First-principles data

| formula | symmetry | theory | G [GPa] | Young modulus [GPa] |
|---|---|---|---|---|
| orthorhombic AlFe3Ta3Si5 | Immm, orthorhombic | r2SCAN | 128 | 317 |
| orthorhombic Bi5HgNa6 | Cmmm, orthorhombic | r2SCAN+rVV10 | 15 | 38 |
| orthorhombic NbHfB2 | Amm2, orthorhombic | LDA | 189 | 452 |
| trigonal V2ScK2CsO8 | P-3m1, trigonal | r2SCAN | 38 | 93 |
| orthorhombic MoTi2Si6 | C222, orthorhombic | r2SCAN | 147 | 343 |
| TiNiSi-type OsNbSi | - | r2SCAN | 115 | 300 |
| orthorhombic Sn4RhCd3Cu8Te8Se8 | Imm2, orthorhombic | r2SCAN+rVV10 | 19 | 52 |
| rhombohedral HoLiS2 | R-3m, rhombohedral | r2SCAN+rVV10 | 35 | 87 |